DFT results

We ran r²SCAN on a Ga atom (bonded to 4 O; 3.76 Å from the defect) at interstitial H (charge +1; as a hydroxyl; nearest metals Ga at 2.3 Å, Zn at 2.4 Å, Zn at 2.8 Å, Ga at 3.0 Å and Ga at 3.3 Å) in amorphous oxide of Ga and Zn in the atomic ratio 5:1 (remark: not checked against measurements; a learned potential made the glass; without the cell's charged background, about 0.2 eV higher per unit of positive charge; with the core hole its sign may differ) and found that its initial-state contribution to the Ga 1s binding energy shift from the average over Ga atoms in the defect-free film is -0.02 eV and its Ga 1s binding energy shift without final-state effects, relative to the same atom in the absence of the defect is -0.03 eV. When a Ga atom (with a share of the trapped electrons; neighbours O at 1.89, 1.94 and 1.95 Å; nearest metal Ga at 2.60 Å; 2.54 Å from the defect) at interstitial H (charge -1; as a hydroxyl; nearest metals Ga at 2.4 Å, Ga at 2.4 Å, Ga at 2.5 Å, In at 2.6 Å and Ga at 2.8 Å) in amorphous In-Ga-Zn oxide (In:Ga:Zn = 1:4:1) is calculated with r²SCAN (remark: not checked against measurements; a learned potential made the glass; metals trap two of the electrons, and in HSE06 such forms are almost never as stable as charge +1; includes a lasting rearrangement of the glass; without the cell's charged background, about 0.2 eV higher per unit of positive charge; with the core hole its sign may differ), the initial-state contribution to the Ga 1s binding energy shift from the average over Ga atoms in the defect-free film is 0.28 eV and the Ga 1s binding energy shift without final-state effects, relative to the same atom in the absence of the defect is 0.40 eV. We ran r²SCAN on a Ga atom (with a share of the trapped electrons; neighbours O at 1.90, 1.96 and 2.08 Å; nearest metal In at 2.66 Å; 1.69 Å from the defect) at an O vacancy holding one H (charge -1; as H on metal; the missing O was bonded to 1 In and 2 Ga; nearest metals Ga at 1.7 Å, In at 1.9 Å, Ga at 2.1 Å, Ga at 3.1 Å and Ga at 3.6 Å) in amorphous oxide of In and Ga in the atomic ratio 1:5 (remark: not checked against measurements; a learned potential made the glass; metals trap two of the electrons, and in HSE06 such forms are almost never as stable as charge +1; without the cell's charged background, about 0.2 eV higher per unit of positive charge; with the core hole its sign may differ) and found that its initial-state contribution to the Ga 1s binding energy shift from the average over Ga atoms in the defect-free film is 0.35 eV and its Ga 1s binding energy shift without final-state effects, relative to the same atom in the absence of the defect is -0.42 eV. We ran r²SCAN on a Ga atom (with a share of the trapped electrons; neighbours O at 1.89, 1.90 and 1.97 Å; nearest metal Zn at 2.56 Å; 1.52 Å from the defect) at an O vacancy (charge 0; the missing O was bonded to 1 Ga and 2 Zn; nearest metals Ga at 1.5 Å, Zn at 1.8 Å, Zn at 2.1 Å, Ga at 2.8 Å and Ga at 3.3 Å) in amorphous oxide of Ga and Zn in the atomic ratio 1:1 (remark: not checked against measurements; a learned potential made the glass; with the core hole its sign may differ) and found that its initial-state contribution to the Ga 1s binding energy shift from the average over Ga atoms in the defect-free film is 0.24 eV and its Ga 1s binding energy shift without final-state effects, relative to the same atom in the absence of the defect is 0.28 eV. When a Ga atom (bonded to 4 O; 3.73 Å from the defect) at interstitial H (charge -1; as H on metal; nearest metals Ga at 1.5 Å, Ga at 2.6 Å, Ga at 2.8 Å, Ga at 3.1 Å and Zn at 3.1 Å) in amorphous oxide of Ga and Zn in the atomic ratio 2:1 is calculated with r²SCAN (remark: not checked against measurements; a learned potential made the glass; usually not the lowest form at this charge; includes a lasting rearrangement of the glass; without the cell's charged background, about 0.2 eV higher per unit of positive charge; with the core hole its sign may differ), the initial-state contribution to the Ga 1s binding energy shift from the average over Ga atoms in the defect-free film is -0.02 eV and the Ga 1s binding energy shift without final-state effects, relative to the same atom in the absence of the defect is -0.18 eV. We ran r²SCAN on a Ga atom (bonded to 5 O; 3.93 Å from the defect) at an O vacancy (charge +2; the missing O was bonded to 2 In, 1 Ga and 1 Zn; nearest metals Ga at 2.1 Å, In at 2.3 Å, Zn at 2.6 Å, In at 3.1 Å and Zn at 3.3 Å) in a-In–Ga–Zn–O with cation ratio In:Ga:Zn = 1:2:1 (remark: not checked against measurements; a learned potential made the glass; without the cell's charged background, about 0.2 eV higher per unit of positive charge; with the core hole its sign may differ) and found that its initial-state contribution to the Ga 1s binding energy shift from the average over Ga atoms in the defect-free film is -0.32 eV and its Ga 1s binding energy shift without final-state effects, relative to the same atom in the absence of the defect is -0.20 eV. When a Ga atom (bonded to 5 O; 3.85 Å from the defect) at an O vacancy with one H 4.3 Å away (charge +1; as H on metal; the missing O was bonded to 1 In and 2 Ga; the metals nearest to the vacant site are Ga at 1.9 Å, In at 2.0 Å, Ga at 2.3 Å, In at 2.9 Å and Ga at 3.5 Å) in amorphous oxide of In and Ga in the atomic ratio 1:2 is calculated with r²SCAN (remark: not checked against measurements; a learned potential made the glass; without the cell's charged background, about 0.2 eV higher per unit of positive charge; with the core hole its sign may differ), the initial-state contribution to the Ga 1s binding energy shift from the average over Ga atoms in the defect-free film is -0.30 eV and the Ga 1s binding energy shift without final-state effects, relative to the same atom in the absence of the defect is -0.04 eV.